{"formula": "(10-10) surface of fluorinated wurtzite-type ZnO, 11.9 F atoms/nm²", "case": "reaction Zn(CO)* + CO(g) → Zn(CO)2* at a top Zn atom (originally bonded to 4 F and 1 O), cell area 1.34 nm²", "xc": "rev-vdW-DF2//r2SCAN+rVV10", "remark": "not checked against measurements; a state may be metastable; the surface is metastable, as it has a lower form", "reaction energy of the ligand's uptake [eV]": -0.35}